DFT results

InGaZnO4 in the amorphous state, O atom (bonded to 1 In, 1 Ga and 1 Zn; 2.73 Å from the defect) at an O vacancy (charge +2; the missing O was bonded to 2 In and 1 Zn; nearest metals In at 2.0 Å, In at 2.1 Å, Zn at 2.8 Å, Zn at 3.5 Å and Ga at 3.6 Å)
functional: HSE06 on r²SCAN geometries
remark: such values missed their lab check; a learned potential made the glass; includes a lasting rearrangement of the glass; the sign means little, as η is near 1
C_Q (e²qQ/h) of ¹⁷O: 3.52 MHz

amorphous SiO2 with 4.1 OH per nm², reaction O-H* + Mo(PhEt)2 → O-Mo(PhEt)(PhEt·H)* (Mo(PhEt)2 = bis(ethylbenzene)molybdenum) at a full inhibitor layer of butylphosphonic acid (bound by BuPO3H2 + OH* → PC4H10O3* + H2O; 3.4 per nm²), less one molecule per cell,, 1.45 nm² cell, gas at 10 Pa
functional: transition-state theory on r²SCAN+rVV10
remark: not checked against measurements; a spectator ligand has slipped on or left its metal; an unconfirmed saddle; one patch of a glass that a learned potential made; the slab has a lower form; with estimated vibrations
Arrhenius activation energy of the surface reaction starting from the adsorbed state at 250 °C: 2.97 eV
log10 of the pre-exponential factor for the reaction from the adsorbed state in s⁻¹ at 250 °C: 12.7
base-10 logarithm of the unimolecular rate constant from the adsorbed state in s⁻¹ at 250 °C: -15.8
log10(k_rev/s⁻¹) at 250 °C: -5.1
log10 of the reactive sticking coefficient at 250 °C: -26.9